Computed values

## Ba3O9SnTi2 (space group P4/mmm)
optB88-vdW results
computed smallest direct gap: 1.962 eV

## Cd5Hg2S6Te (space group R3m)
PBE+D3 results
bulk modulus: 53 GPa

## Ba2CrO6Re (space group Fm-3m)
DFT (PBEsol) results
remark: doubtful
density: 8.174 g/cm³
mean distance to the nearest neighbour: 2.141 Å
lattice constant a: 7.909 Å
mean distance from the Ba site to its 12 nearest neighbours: 2.796 Å

## Al2As3B4N3 (space group Amm2)
rev-vdW-DF2 results
formation energy: -0.07 eV per atom

## germanium dioxide (space group P3121), under an applied pressure of 6 GPa
DFT (PBE) results
computed band gap: 2.91 eV
expt.: GeO2 (amorphous) at ambient pressure: optical gap = 5.63 eV

## BSi2Ta6 (space group P-62m)
PET-OMat-S (machine-learned potential) results
formation energy: -0.50 eV per atom

## CdO4Sn3 (space group P4mm), lattice fixed to that of MgSn3O4
rev-vdW-DF2 results
computed smallest direct gap: 1.124 eV

## Ba2LaMn2O7 (space group I4/mmm)
PBE+U results
volume: 13.9 Å³ per atom

## Fe2InRh3 (space group P-3m1), (11-20)-plane biaxial strain: -1%
DFT (PBEsol) results
strain normal to the (11-20) plane: 0.941 %

## NaCrTeS4 (space group P2/m)
DFT (PBE) results
mean distance from the Te site to its 6 nearest neighbours: 2.654 Å

## ordered Sn0.125Ge0.875S0.25Se0.75 (space group Pm), (001)-plane biaxial strain: -1.6%
rev-vdW-DF2 results
hole mass (harmonic mean over directions): 0.449 m_e
energy relative to the unstrained cell: 3.959 meV/atom
mean in-plane stress, positive in tension: -1.670 GPa

## InNa (space group Pmmn)
DFT (PBE) results
density of states within about 0.2 eV of the Fermi level: 0.369 states/eV per atom